Br6CsInZn (P312) by PBEsol → mean clamped-ion dielectric constant 3.339, direction-averaged n(0) 1.827
C2Ge5Sn (Cmm2), at 8 GPa by HSE12s (remark: doubtful: the cell's symmetry or starting geometry may have kept it from a lower structure) → density of states within about 0.2 eV of the Fermi energy 0.166 states/eV per atom
Ba2CaO6Se (Fm-3m) by PBEsol (remark: without LO-TO splitting) → maximum zone-center phonon frequency (no LO-TO splitting) 705 cm^-1
CdO4Sc2 (P-42m) by HSE06 → calculated E_gap 4.22 eV
CuNiZn (Imma), in the MgNiCu lattice by HSE06 → calculated E_gap 0.00 eV
Au3Ti (P4/mmm) by EAM (force field) → lowest zone-center optical phonon frequency (negative if imaginary) 54.29 cm^-1
Sr3CaSiGeO8 (C2) by PBEsol → V/N 14.9 Å³ per atom
SrAgSCl (P4/nmm) by PBEsol (remark: doubtful) → static dielectric constant ε0 27.6